Simulation summary

According to r2SCAN, ruthenium disulfide in #58 (for T = 600 K) has a cubic forces at classical thermal displacements percent of harmonic of 14, a four phonon percent of heat carrying phonons scattering of 5 and a tunnelling percent of conductivity of 1.